Calculated properties

Within RPBE, the Al self-interstitial in Mo3Al (Pm-3n, cubic) (remark: the same calculation in r2SCAN missed its lab check on diffusion in compounds) is found to have a migration barrier of 0.22 eV and an activation energy of diffusion, formation plus migration (stoichiometric crystal at 300 °C) of 6.82 eV.
Within DFT (r2SCAN), indium- and lutetium-codoped wurtzite AlN, with 4.17% and 4.17% of cation sites occupied, respectively (stress-free, Al44In2Lu2N48 SQS supercell, one configuration) is found to have a static permittivity perpendicular to c (at fixed strain) of 8.15 and a static permittivity along c (at fixed strain) of 9.70.
The C interstitial in cubic In2O3 was studied in r2SCAN with HSE06 band edges (remark: a lower state may be missing; an unsure finite-size correction; the host's gap may be too narrow), where its transition level above valence band (+4/+2) equals 2.14 eV and its transition level below conduction band (+4/+2) equals 0.46 eV.
amorphous W39Si23N38 (without spin, neighbours within 0.45 Å of the summed covalent radii) was studied in DFT (r2SCAN) (remark: a learned potential made the glass), where its mean N-Si distance equals 1.76 Å, its mean Si-Si distance equals 2.52 Å, its mean N-W distance equals 2.13 Å, its mean Si-W distance equals 2.72 Å and its mean W-W distance equals 3.00 Å.
a Si dangling bond with three C neighbors and an added O atom near the polar 4H-SiC/SiO2 interface (0.8 Å deep in 4H-SiC, interface 1, Si-face (0001) 4H-SiC/SiO2) was studied in DFT (r2SCAN) (remark: one site in one model; a lower structure may be missing; the passivant also bonds to other atoms; the defect moves or rebonds away from this site; the same calculation in HSE06 missed its lab check), where its transition level above valence band of 4H-SiC (+1/-1) equals 0.08 eV.
An O atom (bonded to 1 W at 2.05 Å and 2 Zr at 2.14 to 2.19 Å; 2.6 Å from the defect's centre; 2.0 Å into the orthorhombic Hf0.5Zr0.5O2 from the electrode's outer plane that the polarization points towards) at H on O's site (1.1 Å outside the electrode's outer plane that the polarization points towards) in a stack of orthorhombic Hf0.5Zr0.5O2 sandwiched between W(001) electrodes with 6.0 additional O atoms/nm² was studied in LAK ΔSCF on r2SCAN geometries (remark: atoms' shifts narrowly missed their lab check; one small model of the interface; the stack has a lower, rebuilt form; includes a wider rearrangement of the stack), where its core-level O 1s binding-energy shift (relative to the same atom without the defect) equals 0.49 eV.
A Zn atom (bonded to 4 O at 1.97 to 2.03 Å) in amorphous gallium zinc oxide with an atomic Ga:Zn ratio of 1:1 (defect-free, melt-quenched sample 2) was studied in HSE06 on r2SCAN geometries (remark: such values missed their lab check; a learned potential made the glass), where its quadrupole coupling C_Q of ⁶⁷Zn equals 11.0 MHz.
The N-F pair (N(O)–F(i)) in alpha-quartz SiO2 (P3221, trigonal) (charge +1, spin 1/2, about C1 symmetry, nucleus: N with 1 F at 1.33 Å and 2 Si at 1.84 to 1.85 Å, part of the defect and with the most spin) was studied in PBEsol on HSE06 geometries (remark: the sign means little, as η is near 1), where its quadrupole coupling eQVzz/h of ¹⁴N equals 6.23 MHz.
an O vacancy holding one H in amorphous In-Ga-Zn oxide (In:Ga:Zn = 1:1:4) (charge +1, with H bonded to Ga at 1.74 Å, Zn at 1.77 Å, and 2.52 Å from the nearest O) was studied in DFT (r2SCAN) (remark: a learned potential made the glass; this method's wavenumbers just missed their lab check), where its highest harmonic wavenumber of H equals 1328 cm-1 and its Bader charge of H equals -0.48 e.
The reaction Ru(EtCp)2 → C14H17Ru* + H* (by C-H scission; Ru(EtCp)2 = bis(ethylcyclopentadienyl)ruthenium) at a full inhibitor layer of benzaldehyde (bound by benzaldehyde → C7H5O* + ½ H2; 2.5 per nm²), less one molecule per cell, on clean (0001) surface of ruthenium (1.57 nm² supercell) was studied in r2SCAN+rVV10, where its reacting C-H distance at the transition state equals 1.50 Å, its reacting H-Ru distance at the transition state equals 1.67 Å and its reacting C-Ru distance at the transition state equals 2.47 Å.
Within harmonic transition-state theory on RPBE//rev-vdW-DF2, the dissociation of adsorbed SiH2N(CH3)2 into adsorbed N(CH3)2 and SiH2 on the Si-terminated (112) surface of tetragonal MoSi2 is found to have a log10 of the forward rate constant in s⁻¹ (200 °C) of 9.7, a log10 of the forward rate constant in s⁻¹ (300 °C) of 10.3, a log10 of the forward rate constant in s⁻¹ (400 °C) of 10.7 and a log10 of the backward rate constant in s⁻¹ (300 °C, per site at unit coverages) of 6.8.
Within B2GP-PLYP-D3(BJ)//ωB97X-D3(BJ), the gas-phase dissociative ionization e⁻ + GeMe2F2 → GeMe2F + F⁺ + 2 e⁻ (remark: not checked against measurements) is found to have a thermochemical threshold energy at 0 K of 23.09 eV.
The reaction [C4H9S]* + MoCl5 → Cl* + [C4H9S]MoCl4 at a full inhibitor layer of butanethiol (bound by BuSH → C4H9S* + ½ H2; 5.6 per nm²), less one molecule per cell, on clean TiN(100) (surface cell area 1.78 nm², p = 10 Pa) was studied in transition-state theory on rev-vdW-DF2//r2SCAN+rVV10 (remark: not checked against measurements; from a constrained structure, not a true saddle; the reference layer relaxed to a lower form; the top may be a constrained point on the way into the layer; with estimated vibrations), where its log10 of the reaction probability per collision (400 °C) equals -5.9.
Within HSE06 ΔSCF on r2SCAN geometries, an In atom (with a share of the trapped electrons; neighbours O at 2.11, 2.14, 2.22 and 2.28 Å; nearest metal In at 3.09 Å; 3.44 Å from the defect) at interstitial H (charge -1; as a hydroxyl; nearest metals In at 2.5 Å, In at 2.6 Å, Zn at 2.6 Å, Zn at 2.7 Å and In at 2.9 Å) in amorphous mixed oxide of indium, gallium and zinc in the atomic proportions 5:1:6 (remark: not checked against measurements; a learned potential made the glass; it may ionize in a larger cell; metals trap two of the electrons, and in HSE06 such forms are almost never as stable as charge +1; includes a lasting rearrangement of the glass; without the cell's charged background, about 0.2 eV higher per unit of positive charge) is found to have a core-level In 3d binding-energy shift (relative to its element's mean in the defect-free film) of -0.22 eV.
Within hybrid DFT (HSE06), the Si interstitial in h-BN (remark: a lower state may be missing; a charge may not be stable; this method missed its lab check) is found to have a lowest stable charge of -3 e.
gaseous MoMeCl4⁻ (triplet, anion of: tetrachloro(methyl)molybdenum) was studied in ωB97X-D3(BJ), where its lowest Hirshfeld spin population on one Cl atom equals 0.05 and its highest Hirshfeld spin population on one Cl atom equals 0.11.
Within r2SCAN-D4//ωB97X-D3(BJ), the gas-phase dissociative electron attachment e⁻ + Mo(NtBu)F2 → Mo(NtBu)F⁻ + F (remark: not checked against measurements) is found to have a thermochemical threshold energy at 0 K of 4.62 eV.
La-substituted polar orthorhombic Hf0.5Zr0.5O2 with La on 12.5% of cation sites and 3.12% of the O sites vacant to compensate it ((001) thin film under +2% epitaxial strain, equal biaxial, one Hf14Zr14La4O62 SQS supercell, single-domain, Cartesian 1 along the longest lattice vector of the polar cell, 3 along +P with fluorite as the zero of polarization) was studied in DFT (PBEsol) (remark: not checked against measurements; the polar phase is strongly distorted), where its elastic constant C11 equals 230 GPa, its elastic constant C22 equals 312 GPa, its elastic constant C33 equals 326 GPa, its elastic constant C23 equals 111 GPa, its elastic constant C13 equals 87 GPa and its elastic constant C12 equals 77 GPa.
Interstitial Ni in monoclinic HfO2 (P21/c) (charge +1, spin 1/2, about Ci symmetry, nucleus: Hf with 7 O at 2.04 to 2.25 Å, 3.78 Å from the atom with the most spin, mean of 2 alike) was studied in hybrid DFT (HSE06) (remark: hardly checked against measurements for such a metal; the isotropic part lacks core polarization), where its principal ¹⁷⁷Hf hyperfine value (smallest in size) equals 0.88 MHz, its principal ¹⁷⁷Hf hyperfine value (middle in size) equals 1.01 MHz and its principal ¹⁷⁷Hf hyperfine value (largest in size) equals 1.89 MHz.
the aq. reaction producing H2O + Ga(OH)2(OPH2)(H2O) from H2O2 + Ga(OH)2(PH2)(H2O) (un-ionized molecules at 1 M in pure water, without explicit solvation) was studied in DLPNO-CCSD(T)/CBS//B3LYP-D4 plus ωB97M-V/SMD solvation (remark: checked against only a few measurements), where its Gibbs energy of reaction at 25 °C equals -344.1 kJ/mol.
Within r2SCAN+rVV10, the reaction AsH3(g) + H* → AsH2* + H2(g) (exchange with a surface group; the two bonds swap partners) at a surface Si atom on H-covered Si(110) (1.25 nm² cell) is found to have a length of the new As-Si bond in the product of 2.40 Å.
Within LAK with a full core hole on r2SCAN geometries, an O atom (neighbours Ga at 1.83 Å (which has 4 O), Ga at 1.87 Å (3 O), Zn at 1.90 Å (4 O); 3.48 Å from the defect) at an O vacancy (charge 0; the missing O was bonded to 3 In and 1 Ga; nearest metals In at 1.5 Å, Ga at 1.8 Å, In at 2.6 Å, In at 2.7 Å and Ga at 3.2 Å) in low-density a-InGaZnO4 (ρ = 5.53 g/cm³) (remark: such values missed their lab check; a learned potential made the glass; includes a lasting rearrangement of the glass) is found to have a shift of the onset of the O K-edge absorption (relative to the same atom without the defect) of 0.02 eV and a shift of the centroid of the O K-edge absorption (relative to the same atom without the defect) of 0.16 eV.
An O atom (neighbours Ga at 1.86 Å (which has 4 O), Zn at 1.90 Å (4 O), Zn at 1.94 Å (4 O)) in amorphous In-Ga-Zn oxide (In:Ga:Zn = 5:1:3) (defect-free, quenched sample 2, 1 eV broadening, energy scale calibrated to ZnO's measured peak) was studied in r2SCAN with a full core hole (remark: not checked against measurements; a learned potential made the glass), where its peak cross-section of the O K-edge absorption (1st of 3 peaks) equals 1.05 Mb, its peak cross-section of the O K-edge absorption (2nd of 3 peaks) equals 0.97 Mb and its peak cross-section of the O K-edge absorption (3rd of 3 peaks) equals 0.41 Mb.
gaseous Nb(CH3)3Cl2 (10 Pa diluted in 100 Pa N2) was studied in unimolecular rate theory on CCSD(T)//PBE0-D3(BJ) (remark: the same calculation in ωB97M-V missed its lab check on main-group rates; faster routes may be missing), where its log10 of an upper bound on the total one-step unimolecular decomposition rate in s⁻¹ (100 °C) equals -6.3, its log10 of an upper bound on the total one-step unimolecular decomposition rate in s⁻¹ (200 °C) equals -1.9, its log10 of an upper bound on the total one-step unimolecular decomposition rate in s⁻¹ (300 °C) equals 1.4, its log10 of an upper bound on the total one-step unimolecular decomposition rate in s⁻¹ (400 °C) equals 3.7 and its temperature at which an upper bound on the total one-step unimolecular decomposition rate reaches 0.01 s⁻¹ equals 200 °C.
dissociation of adsorbed CH3NH into CH2NH* and H* on Al-terminated RuAl(100) was studied in RPBE//rev-vdW-DF2, where its activation barrier from the adsorbed reactant equals 1.35 eV.
Within optB88-vdW//rev-vdW-DF2, atomic Cl surface species on the Al-terminated (110) face of Al3Ti (remark: the same calculation in rev-vdW-DF2 missed its lab check on binding energies) is found to have a harmonic free energy of adsorption at 10 Pa (200 °C) of -2.73 eV, a harmonic free energy of adsorption at 10 Pa (300 °C) of -2.53 eV and a harmonic free energy of adsorption at 10 Pa (400 °C) of -2.33 eV.
A Ta atom (bonded to 5 Cl, and to N of the surface) of intact adsorbed TaCl5 on amorphous Si3N4 with 4.3 NH2 and 4.3 NH per nm² (coverage 0.86 per nm²) was studied in PBEsol ΔSCF on r2SCAN+rVV10 geometries (remark: its lab check passed, but had no case like this; one small patch, and a learned potential made the glass; the surface is metastable, as it has a lower form; its calibration, in a metal, may not carry over; a bond of the surface opens; less sure, as electrons probably drifted into a level that the hole pulls down; less sure for a transition metal in a compound), where its core-level Ta 4f7/2 binding energy (from the vacuum level of the adsorbate-free surface, calibrated to one measured line) equals 29.78 eV.
An O atom (bonded to 1 In and 2 Ga; 2.86 Å from the defect) at an O vacancy holding two H (charge +2; as one H on metal and a hydroxyl; the missing O was bonded to 1 In and 2 Ga; nearest metals Ga at 1.6 Å, Ga at 2.0 Å, In at 2.6 Å, Ga at 3.2 Å and Ga at 3.3 Å) in amorphous mixed oxide of indium, gallium and zinc in the atomic proportions 1:4:1 was studied in DFT (r2SCAN) (remark: such values missed their lab check; a learned potential made the glass), where its quadrupole coupling C_Q of ¹⁷O equals 5.83 MHz and its field-gradient asymmetry η equals 0.22.
the gas-phase reaction SiCl3(hfac) → SiCl3 + hfac (hfac: hexafluoroacetylacetonato) was studied in r2SCAN-D4//PBE0-D3(BJ) (remark: not checked against measurements), where its bond dissociation enthalpy at 298 K equals 379.6 kJ/mol.
the surface obtained by adsorbing 5.4 HCl per nm² on bare a-Al2O3 (1.11 nm² surface cell) was studied in r2SCAN+rVV10 (remark: a rebuilt layer, which a real surface needn't reach; from a provisional projection; one patch of a glass that a learned potential made), where its mean Cl-Al ICOHP (added Cl bonded to 1 Al) equals -6.84 eV and its mean Cl-Al bond order ICOBI (added Cl bonded to 1 Al) equals 0.79.
tetragonal (P42/nmc) HfO2 co-doped with 6.25 at.% Y and 6.25 at.% Nb (cation basis) (stress-free, Hf28Y2Nb2O64 SQS supercell, one configuration) was studied in r2SCAN+rVV10 (remark: the tetragonal cell is distorted, and is tetragonal only on average; the cell is held, and may deform if free), where its effective polar phonon frequency equals 188 cm-1.
the reaction Al(CH3)2(Cp)* → Al(CH3)(Cp)* + CH3* on Al/Sc-terminated Al3Sc(111) was studied in RPBE//rev-vdW-DF2 (remark: this method puts whole depositions too far uphill), where its reaction energy (each species adsorbed separately) equals -0.07 eV.